DFT results

Formula, Space group, Functional, Result
Li3GeBO5, Pna21, DFT-r2SCAN, density 3.42 g/cm3; formation energy ΔEcp relative to the most competing phases 47 meV atom⁻¹; cohesive energy of the solid 5.16 eV/atom
O6P2V, "C2/c, monoclinic", DFT-r2SCAN, density 3.33 g/cm3; formation energy ΔEcp relative to the most competing phases 40 meV atom⁻¹; cohesive energy of the solid 5.53 eV/atom
Co8Ge, C2/m, DFT-r2SCAN, density 8.98 g/cm3; formation energy ΔEcp relative to the most competing phases 64 meV atom⁻¹; cohesive energy of the solid 4.59 eV/atom; DOS(EF) 0.67 per eV per atom
Ge2SbY3, "Pmmn, orthorhombic", DFT-r2SCAN, density 5.86 g/cm3; formation energy ΔEcp relative to the most competing phases 55 meV atom⁻¹; cohesive energy of the solid 4.84 eV/atom; DOS(EF) 0.39 per eV per atom